First-principles data

amorphous InGaZnO4 (cooled at 270 K/ps), In atom (bonded to 6 O at 2.09 to 2.45 Å), defect-free, quenched sample 1 by r2SCAN with semicore states (remark: such values missed their lab check, which had only other elements; a learned potential made the glass) -> ¹¹⁵In C_Q 208 MHz